## IrRu4Ni3 (No. 10)
HSE06 results
bulk modulus: 303 GPa

## AlAg3 (Pm-3m)
r2SCAN results
bulk modulus: 110 GPa

## CaSn3 (No. 221)
PBEsol results
bulk modulus: 51 GPa

## C2H14F4O5TeZr (P-1)
rVV10 results
bulk modulus: 22 GPa